First-principles data

ordered PtS0.25SeTe0.75 in No. 8 was studied in r2SCAN+rVV10, where its lattice constant a equals 22.54 Å, its lattice constant b equals 3.824 Å and its lattice constant c equals 6.588 Å. Within DFT-HSE06, ScVO4 in Cmcm is found to have a lattice constant a of 5.670 Å, a lattice constant b of 8.485 Å, a lattice constant c of 6.554 Å, a density of 3.368 g/cm³, a mean distance to the nearest neighbour of 1.761 Å and a mean distance from V to its 4 nearest neighbours of 1.707 Å. When ScVO4 (I41/amd) is measured, the density is 3600 kg/m³. Within DFT-r2SCAN, Se substituting for Te in Ba2CuTeO6 in I4/mmm (1 in 4) is found to have a lattice constant a of 5.582 Å, a lattice constant c of 8.598 Å, a mean distance from the doped site to its 6 nearest neighbours of 1.840 Å and a change in volume per atom of -1.543 %. Ga4NP3 in No. 25 was studied in DFT-r2SCAN, where its lattice constant a equals 3.692 Å, its lattice constant b equals 7.431 Å and its lattice constant c equals 5.167 Å. Bi on the Se site in Cu2CdSnS2Se2 in No. 42 (1/8 substitution) was studied in DFT-r2SCAN, where its lattice constant a equals 8.043 Å, its lattice constant b equals 8.140 Å, its lattice constant c equals 11.35 Å, its mean distance from the doped site to its 4 nearest neighbours equals 2.723 Å and its change in volume per atom equals 1.807 %. Zr on the Ag site in chalcopyrite silver gallium selenide in No. 122 (1/8 substitution) was studied in DFT-r2SCAN, where its lattice constant a equals 6.017 Å, its lattice constant c equals 11.24 Å, its mean distance from the doped site to its 4 nearest neighbours equals 2.656 Å and its change in volume per atom equals 2.250 %. AuSn3Sb2 in No. 139 was studied in DFT-r2SCAN, where its lattice constant a equals 4.241 Å and its lattice constant c equals 17.94 Å. Cd on the In site (12-fold site) in CoIn4 in No. 166 (1/28 substitution) was studied in DFT-r2SCAN, where its lattice constant a equals 6.987 Å, its lattice constant c equals 8.623 Å, its mean distance from the doped site to its 12 nearest neighbours equals 3.461 Å and its change in volume per atom equals -0.009 %. Within DFT-PBEsol, Au on the Cu site (site 3 of 4) in Co3Cu4 in No. 160 (6.25% Au doping) is found to have a lattice constant a of 2.495 Å, a lattice constant c of 43.48 Å, a mean distance from the doped site to its 12 nearest neighbours of 2.558 Å and a change in volume per atom of 2.250 %. YScTa2O8 in No. 3 was studied in DFT-r2SCAN, where its lattice constant a equals 4.973 Å, its lattice constant b equals 5.685 Å, its lattice constant c equals 5.201 Å, its density equals 7.055 g/cm³, its mean distance to the nearest neighbour equals 1.968 Å and its β of the conventional cell equals 93.25 °. Within DFT-r2SCAN, Ga7P2Sb5 in Cm is found to have a lattice constant a of 7.286 Å, a lattice constant b of 4.207 Å and a lattice constant c of 24.17 Å. Y2HfP3 in No. 139 was studied in DFT-r2SCAN, where its lattice constant a equals 3.905 Å, its lattice constant c equals 16.48 Å, its density equals 5.936 g/cm³, its mean distance to the nearest neighbour equals 2.695 Å and its shortest distance between two atoms equals 2.642 Å.